Relaxed structures from a DFT study of Zr on Si's site at the Lomer edge dislocation in Si (Fd-3m)

They can include metastable forms and reference structures, such as a clean host or a free molecule. Learned potentials proposed many of the starting structures, and made any amorphous part.

The defect in the dipole's cell (Si559Zr, charge -2), relaxed in r2SCAN:
560
Lattice="19.118 -19.3038 -1.9265 19.1181 19.3038 1.9234 0 0 15.3992" pbc="T T T"
Si 19.191 -17.247 -0.002
Si 21.211 -15.866 -0.004
Si 17.377 -15.842 -0.003
Si 15.895 -11.675 -0.002
Si 19.631 -11.736 -0.004
Si 23.474 -11.732 -0.005
Si 12.116 -11.563 -0.003
Si 25.455 -10.368 -0.005
Si 14.044 -10.297 -0.003
Si 17.788 -10.311 -0.004
Si 21.558 -10.343 -0.006
Si 8.28 -6.468 0
Si 12.126 -6.468 -0.002
Si 15.844 -6.3 -0.002
Si 19.562 -6.17 -0.006
Si 23.415 -6.153 -0.007
Si 31.281 -6.052 -0.001
Si 27.359 -6.041 -0.005
Si 10.203 -5.236 -0.001
Si 6.496 -5.019 -0.001
Si 13.912 -5.017 -0.001
Si 17.603 -4.807 -0.005
Si 21.43 -4.775 -0.006
Si 25.312 -4.729 -0.006
Si 33.335 -4.742 0
Si 29.331 -4.592 -0.002
Si 9.02 -1.237 -0.001
Si 11.406 -1.238 0.002
Si 5.415 -0.762 0
Si 15.015 -0.753 -0.003
Si 26.814 -0.789 -0.002
Si 1.54 -0.707 0
Si 18.928 -0.661 -0.003
Si 35.903 -0.669 -0.001
Si 31.96 -0.564 -0.002
Si 23.049 -0.357 -0.007
Si 18.846 -18.592 1.923
Si 17.576 -14.485 1.921
Si 21.395 -14.495 1.921
Si 19.53 -13.105 1.92
Si 23.399 -13.136 1.919
Si 15.823 -12.989 1.923
Si 10.192 -9.016 1.92
Si 14.054 -9.009 1.921
Si 17.797 -8.971 1.92
Si 21.564 -8.949 1.917
Si 25.455 -8.934 1.919
Si 29.313 -8.933 1.923
Si 8.263 -7.746 1.924
Si 12.127 -7.749 1.921
Si 15.901 -7.618 1.921
Si 23.483 -7.563 1.916
Si 19.646 -7.547 1.915
Si 27.384 -7.489 1.921
Si 10.209 -3.988 1.924
Si 6.594 -3.716 1.923
Si 13.83 -3.712 1.924
Si 17.431 -3.443 1.914
Si 21.295 -3.364 1.892
Si 25.193 -3.341 1.928
Si 33.468 -3.345 1.926
Si 8.519 -2.474 1.923
Si 11.901 -2.474 1.926
Si 4.992 -2.097 1.925
Si 15.434 -2.09 1.921
Si 19.243 -2.027 1.912
Si 35.57 -2.022 1.924
Si 23.145 -1.916 1.855
Si 31.571 -1.909 1.931
Si 7.944 1.897 1.924
Si 12.457 1.894 1.925
Si 3.937 2.024 1.924
Si 16.443 2.023 1.925
Si 20.274 2.057 1.916
Si 34.503 2.099 1.922
Si 27.568 2.388 1.893
Si 30.975 2.488 1.934
Si 10.2 3.111 1.925
Si 6.045 3.343 1.922
Si 14.344 3.35 1.929
Si 18.27 3.451 1.929
Si 25.612 3.656 1.929
Si 32.905 3.727 1.925
Si 29.238 3.954 1.901
Si 8.259 7.482 1.923
Si 12.127 7.48 1.926
Si 16.026 7.571 1.929
Si 19.853 7.585 1.931
Si 23.604 7.622 1.924
Si 27.362 7.733 1.918
Si 10.197 8.925 1.925
Si 14.052 8.934 1.928
Si 17.934 8.973 1.929
Si 21.713 8.987 1.925
Si 25.447 9.01 1.923
Si 29.299 9.001 1.918
Si 23.684 12.999 1.923
Si 16.108 13.139 1.928
Si 19.976 13.112 1.926
Si 18.111 14.499 1.926
Si 21.929 14.491 1.924
Si 29.358 -3.17 1.956
Si 27.157 -1.986 1.967
Si 21.992 3.566 1.982
Si 23.856 2.143 2.099
Si 19.198 -17.247 3.848
Si 21.215 -15.865 3.846
Si 17.387 -15.841 3.847
Si 15.897 -11.675 3.848
Si 19.632 -11.736 3.844
Si 23.474 -11.732 3.844
Si 12.115 -11.57 3.84
Si 25.455 -10.369 3.844
Si 14.042 -10.301 3.843
Si 17.788 -10.311 3.845
Si 21.558 -10.342 3.841
Si 8.281 -6.469 3.849
Si 12.125 -6.472 3.848
Si 15.844 -6.301 3.845
Si 19.566 -6.166 3.83
Si 23.408 -6.163 3.841
Si 27.358 -6.049 3.849
Si 10.204 -5.236 3.849
Si 6.497 -5.019 3.848
Si 13.911 -5.019 3.847
Si 17.604 -4.806 3.839
Si 21.435 -4.767 3.819
Si 25.305 -4.749 3.843
Si 9.015 -1.24 3.849
Si 5.414 -0.762 3.85
Si 14.994 -0.761 3.846
Si 18.859 -0.702 3.844
Si 22.718 -0.675 3.84
Si 35.901 -0.667 3.848
Si 26.666 -0.575 3.84
Si 31.956 -0.548 3.85
Si 7.552 0.546 3.849
Si 12.861 0.546 3.85
Si 3.604 0.67 3.849
Si 16.802 0.672 3.849
Si 20.668 0.719 3.844
Si 34.09 0.765 3.849
Si 10.194 4.572 3.85
Si 6.173 4.741 3.847
Si 25.59 4.994 3.847
Si 33.012 5.027 3.849
Si 29.282 5.21 3.832
Si 8.236 6.034 3.848
Si 23.667 6.305 3.846
Si 27.368 6.455 3.842
Si 31.209 6.451 3.837
Si 21.721 10.324 3.85
Si 25.456 10.296 3.848
Si 23.612 11.685 3.848
Si 22.121 15.848 3.849
Si 20.31 17.253 3.848
Si 31.288 -6.062 3.861
Si 33.334 -4.742 3.851
Si 29.34 -4.616 3.868
Si 11.399 -1.241 3.851
Si 1.539 -0.707 3.85
Si 24.52 0.757 3.902
Si 28.107 1.22 3.853
Si 30.49 1.237 3.85
Si 14.21 4.743 3.853
Si 18.092 4.817 3.856
Si 21.86 4.883 3.899
Si 12.156 6.033 3.852
Si 16.099 6.171 3.855
Si 19.925 6.244 3.873
Si 14.054 10.365 3.853
Si 17.945 10.358 3.855
Si 16.028 11.74 3.853
Si 19.875 11.745 3.851
Si 12.135 11.809 3.853
Si 18.295 15.87 3.851
Si 18.847 -18.591 5.773
Si 17.579 -14.483 5.772
Si 21.396 -14.494 5.771
Si 19.532 -13.103 5.77
Si 23.399 -13.135 5.769
Si 15.826 -12.989 5.774
Si 10.193 -9.019 5.774
Si 14.05 -9.015 5.772
Si 17.798 -8.968 5.766
Si 21.56 -8.952 5.767
Si 25.452 -8.937 5.769
Si 29.312 -8.936 5.774
Si 12.127 -7.75 5.773
Si 8.266 -7.745 5.774
Si 15.898 -7.621 5.77
Si 23.478 -7.567 5.766
Si 19.647 -7.543 5.759
Si 27.381 -7.493 5.773
Si 10.204 -3.99 5.774
Si 6.59 -3.717 5.774
Si 13.821 -3.717 5.774
Si 17.41 -3.456 5.768
Si 21.228 -3.436 5.766
Si 25.162 -3.357 5.767
Si 33.459 -3.342 5.775
Si 29.312 -3.128 5.772
Si 8.515 -2.475 5.774
Si 11.895 -2.476 5.776
Si 4.989 -2.097 5.775
Si 15.422 -2.094 5.772
Si 19.217 -2.043 5.771
Si 23.065 -2.02 5.77
Si 35.565 -2.02 5.773
Si 27.057 -1.912 5.774
Si 31.56 -1.9 5.774
Si 7.945 1.897 5.774
Si 12.46 1.894 5.775
Si 3.94 2.024 5.774
Si 16.453 2.019 5.776
Si 20.298 2.047 5.774
Si 24.085 2.092 5.801
Si 34.518 2.1 5.772
Si 27.611 2.465 5.774
Si 30.993 2.476 5.772
Si 10.202 3.111 5.775
Si 6.047 3.343 5.772
Si 14.35 3.347 5.779
Si 18.288 3.443 5.778
Si 22.096 3.468 5.781
Si 25.687 3.706 5.782
Si 32.918 3.721 5.772
Si 29.297 3.983 5.772
Si 8.259 7.481 5.772
Si 12.127 7.478 5.776
Si 16.027 7.57 5.78
Si 19.852 7.593 5.794
Si 23.613 7.622 5.773
Si 27.37 7.739 5.769
Si 10.197 8.924 5.775
Si 14.052 8.932 5.778
Si 17.932 8.977 5.786
Si 21.719 8.985 5.773
Si 25.453 9.013 5.774
Si 29.305 9.005 5.768
Si 23.685 13 5.772
Si 16.107 13.142 5.777
Si 19.977 13.112 5.776
Si 18.111 14.499 5.776
Si 21.929 14.491 5.774
Si 19.198 -17.247 7.698
Si 21.215 -15.865 7.696
Si 17.387 -15.841 7.696
Si 15.9 -11.67 7.697
Si 19.631 -11.735 7.696
Si 23.472 -11.732 7.694
Si 12.117 -11.568 7.707
Si 25.453 -10.37 7.695
Si 14.044 -10.298 7.702
Si 17.793 -10.303 7.696
Si 21.556 -10.342 7.694
Si 8.279 -6.47 7.7
Si 12.122 -6.473 7.699
Si 15.837 -6.306 7.697
Si 19.546 -6.189 7.693
Si 23.402 -6.17 7.692
Si 27.35 -6.044 7.694
Si 31.273 -6.045 7.698
Si 10.201 -5.236 7.7
Si 6.495 -5.019 7.699
Si 13.907 -5.021 7.699
Si 17.595 -4.813 7.694
Si 21.411 -4.804 7.694
Si 25.295 -4.748 7.693
Si 33.328 -4.739 7.7
Si 29.314 -4.584 7.696
Si 9.014 -1.241 7.699
Si 11.398 -1.241 7.701
Si 5.414 -0.763 7.699
Si 14.992 -0.761 7.697
Si 1.54 -0.707 7.7
Si 18.855 -0.705 7.697
Si 22.72 -0.671 7.693
Si 35.902 -0.667 7.698
Si 26.657 -0.561 7.695
Si 31.957 -0.548 7.698
Si 7.552 0.546 7.699
Si 12.86 0.545 7.701
Si 3.605 0.67 7.698
Si 16.801 0.671 7.702
Si 20.669 0.709 7.699
Si 24.531 0.755 7.7
Si 34.093 0.765 7.697
Si 28.115 1.227 7.696
Si 30.497 1.24 7.698
Si 10.196 4.571 7.7
Si 6.173 4.741 7.697
Si 14.215 4.741 7.703
Si 18.1 4.811 7.702
Si 21.909 4.824 7.702
Si 25.599 5.026 7.697
Si 33.014 5.025 7.698
Si 29.304 5.233 7.697
Si 8.236 6.034 7.698
Si 12.158 6.032 7.702
Si 16.106 6.168 7.703
Si 19.959 6.206 7.703
Si 23.669 6.31 7.699
Si 27.384 6.47 7.698
Si 31.226 6.468 7.697
Si 21.727 10.323 7.699
Si 25.459 10.299 7.698
Si 14.056 10.361 7.706
Si 17.938 10.37 7.702
Si 16.023 11.746 7.702
Si 19.877 11.744 7.7
Si 23.614 11.687 7.698
Si 12.136 11.802 7.708
Si 22.119 15.848 7.699
Si 18.29 15.871 7.701
Si 20.307 17.253 7.698
Si 18.846 -18.592 9.622
Si 17.576 -14.484 9.622
Si 21.394 -14.494 9.621
Si 19.53 -13.104 9.621
Si 23.398 -13.135 9.62
Si 15.825 -12.986 9.621
Si 10.192 -9.016 9.629
Si 14.055 -9.007 9.625
Si 17.798 -8.968 9.627
Si 21.56 -8.952 9.62
Si 25.451 -8.937 9.62
Si 29.312 -8.935 9.621
Si 8.263 -7.745 9.626
Si 12.127 -7.748 9.627
Si 15.901 -7.616 9.626
Si 23.478 -7.567 9.62
Si 19.647 -7.543 9.629
Si 27.38 -7.492 9.619
Si 10.204 -3.989 9.625
Si 6.59 -3.716 9.624
Si 13.822 -3.715 9.624
Si 17.41 -3.455 9.62
Si 21.228 -3.435 9.619
Si 25.161 -3.356 9.617
Si 33.458 -3.341 9.624
Si 29.313 -3.128 9.621
Si 8.515 -2.474 9.624
Si 11.895 -2.475 9.626
Si 4.989 -2.096 9.624
Si 15.423 -2.093 9.623
Si 19.218 -2.043 9.624
Si 23.066 -2.02 9.619
Si 35.565 -2.021 9.623
Si 27.057 -1.912 9.618
Si 31.56 -1.899 9.622
Si 7.945 1.897 9.624
Si 12.459 1.894 9.625
Si 3.94 2.024 9.623
Si 16.452 2.02 9.627
Si 20.297 2.049 9.622
Si 24.086 2.092 9.598
Si 34.518 2.1 9.621
Si 27.611 2.465 9.617
Si 30.993 2.476 9.623
Si 10.202 3.111 9.626
Si 6.047 3.343 9.622
Si 14.35 3.347 9.63
Si 18.287 3.444 9.629
Si 22.095 3.468 9.624
Si 25.687 3.706 9.613
Si 32.917 3.721 9.623
Si 29.297 3.983 9.623
Si 8.258 7.481 9.623
Si 12.127 7.477 9.626
Si 16.03 7.568 9.626
Si 19.851 7.595 9.609
Si 23.614 7.623 9.625
Si 27.37 7.739 9.627
Si 10.195 8.921 9.624
Si 14.055 8.927 9.627
Si 17.932 8.978 9.619
Si 21.719 8.986 9.625
Si 25.453 9.013 9.623
Si 29.305 9.005 9.627
Si 23.683 13 9.624
Si 16.103 13.144 9.628
Si 19.975 13.112 9.625
Si 18.108 14.499 9.625
Si 21.928 14.491 9.624
Si 19.191 -17.247 11.547
Si 21.21 -15.865 11.545
Si 17.377 -15.842 11.546
Si 15.895 -11.675 11.549
Si 19.631 -11.736 11.547
Si 23.473 -11.732 11.545
Si 12.116 -11.563 11.55
Si 25.454 -10.368 11.546
Si 14.044 -10.297 11.549
Si 17.788 -10.311 11.549
Si 21.557 -10.342 11.545
Si 23.407 -6.162 11.544
Si 31.287 -6.062 11.537
Si 27.357 -6.048 11.541
Si 6.496 -5.018 11.55
Si 25.303 -4.747 11.545
Si 33.335 -4.744 11.546
Si 29.338 -4.614 11.527
Si 9.015 -1.24 11.549
Si 5.414 -0.762 11.549
Si 14.994 -0.76 11.547
Si 1.539 -0.707 11.55
Si 18.859 -0.7 11.549
Si 22.716 -0.675 11.546
Si 35.9 -0.667 11.548
Si 31.956 -0.548 11.546
Si 7.551 0.546 11.549
Si 3.604 0.67 11.548
Si 24.519 0.757 11.498
Si 34.09 0.765 11.545
Si 28.106 1.22 11.539
Si 30.489 1.236 11.546
Si 6.172 4.741 11.547
Si 18.091 4.817 11.548
Si 21.856 4.886 11.501
Si 25.589 4.994 11.548
Si 33.013 5.029 11.544
Si 8.235 6.034 11.549
Si 19.923 6.246 11.531
Si 21.721 10.324 11.549
Si 25.456 10.297 11.549
Si 14.056 10.361 11.548
Si 17.945 10.358 11.55
Si 16.028 11.739 11.55
Si 19.874 11.745 11.55
Si 23.612 11.685 11.549
Si 12.136 11.803 11.543
Si 22.119 15.848 11.549
Si 20.307 17.253 11.548
Si 8.28 -6.468 11.55
Si 12.126 -6.468 11.55
Si 15.845 -6.298 11.551
Si 19.566 -6.165 11.556
Si 10.203 -5.235 11.55
Si 13.912 -5.017 11.551
Si 17.604 -4.804 11.551
Si 21.434 -4.765 11.569
Si 11.399 -1.24 11.551
Si 26.666 -0.576 11.551
Si 12.862 0.546 11.551
Si 16.802 0.674 11.555
Si 20.668 0.721 11.554
Si 10.194 4.571 11.551
Si 14.21 4.743 11.553
Si 29.282 5.21 11.562
Si 12.155 6.033 11.553
Si 16.1 6.17 11.553
Si 23.666 6.305 11.551
Si 27.368 6.455 11.553
Si 31.209 6.452 11.557
Si 18.291 15.87 11.55
Si 23.846 2.146 13.295
Si 29.357 -3.168 13.438
Si 27.156 -1.984 13.426
Si 21.987 3.57 13.419
Si 18.846 -18.592 13.472
Si 17.573 -14.485 13.472
Si 21.393 -14.495 13.471
Si 19.528 -13.106 13.47
Si 23.397 -13.136 13.469
Si 15.82 -12.991 13.473
Si 10.192 -9.014 13.474
Si 14.054 -9.008 13.473
Si 17.797 -8.97 13.473
Si 21.563 -8.949 13.47
Si 25.454 -8.934 13.47
Si 29.313 -8.933 13.472
Si 8.262 -7.745 13.474
Si 12.128 -7.747 13.474
Si 15.901 -7.618 13.473
Si 23.482 -7.562 13.471
Si 19.646 -7.547 13.473
Si 27.384 -7.489 13.471
Si 10.209 -3.988 13.475
Si 6.593 -3.716 13.474
Si 13.83 -3.71 13.475
Si 17.431 -3.442 13.474
Si 21.292 -3.364 13.495
Si 25.19 -3.339 13.459
Si 33.469 -3.347 13.472
Si 8.519 -2.473 13.475
Si 11.9 -2.474 13.476
Si 4.991 -2.096 13.474
Si 15.435 -2.089 13.473
Si 19.243 -2.027 13.482
Si 35.569 -2.023 13.472
Si 23.14 -1.915 13.534
Si 31.572 -1.909 13.465
Si 7.943 1.897 13.474
Si 12.457 1.894 13.476
Si 3.936 2.024 13.473
Si 16.441 2.024 13.477
Si 20.27 2.059 13.479
Si 34.503 2.099 13.471
Si 27.566 2.388 13.499
Si 30.975 2.489 13.461
Si 10.2 3.111 13.476
Si 6.045 3.343 13.472
Si 14.343 3.351 13.48
Si 18.269 3.452 13.477
Si 25.609 3.654 13.464
Si 32.905 3.728 13.468
Si 29.237 3.954 13.493
Si 8.259 7.482 13.473
Si 12.126 7.479 13.476
Si 16.025 7.57 13.476
Si 19.853 7.585 13.473
Si 23.603 7.622 13.473
Si 27.362 7.733 13.478
Si 10.196 8.925 13.474
Si 14.052 8.933 13.476
Si 17.934 8.973 13.477
Si 21.713 8.987 13.474
Si 25.447 9.01 13.474
Si 29.299 9.001 13.476
Si 23.684 13 13.473
Si 16.108 13.139 13.475
Si 19.976 13.112 13.475
Si 18.111 14.499 13.475
Si 21.929 14.491 13.474
Si 7.552 0.546 15.399
Si 12.872 0.547 15.4
Si 3.604 0.67 15.398
Si 16.83 0.679 15.401
Si 20.773 0.742 15.396
Si 34.09 0.761 15.396
Si 28.174 1.081 15.396
Si 30.548 1.26 15.397
Zr 25.16 1.375 15.394
Si 10.193 4.572 15.4
Si 6.172 4.741 15.397
Si 14.208 4.745 15.403
Si 18.086 4.818 15.402
Si 21.874 4.852 15.401
Si 25.563 4.979 15.396
Si 33.007 5.024 15.397
Si 29.284 5.227 15.397
Si 8.235 6.034 15.398
Si 12.154 6.034 15.402
Si 16.097 6.173 15.404
Si 19.935 6.226 15.402
Si 23.655 6.306 15.398
Si 27.353 6.442 15.397
Si 31.213 6.46 15.396
Si 21.72 10.324 15.399
Si 25.454 10.297 15.398
Si 14.054 10.365 15.401
Si 17.943 10.36 15.402
Si 16.027 11.741 15.401
Si 19.874 11.745 15.4
Si 23.611 11.685 15.398
Si 12.135 11.809 15.399
Si 22.121 15.848 15.399
Si 18.295 15.87 15.4
Si 20.309 17.252 15.398
